First-principles data

When the loss of one H atom from adsorbed HCOOH to the Mo(110) surface, leaving COOH* and H*, at a fluorine precoverage of 7.1 atoms per nm² (1.12 nm² surface supercell) is calculated with rev-vdW-DF2 (remark: this method missed its lab check on clean surfaces' barriers; the layer rearranges into a higher form than its reference, and a lower one may exist; the barrier may be too high, as the path starts above the reactants' lowest state), the activation energy from the adsorbed reactant is 0.52 eV.
We ran rev-vdW-DF2 on H loss from adsorbed SiH3N(C(CH3)(NCH(CH3)2))(CH(CH3)2) to give SiH2N(C(CH3)(NCH(CH3)2))(CH(CH3)2)* and H* on the Si termination of NiSi2(111) (remark: this method missed its lab check) and found that its activation energy from the adsorbed reactant is 0.74 eV and its E_a,app (from the gas-phase reactant) is 0.09 eV.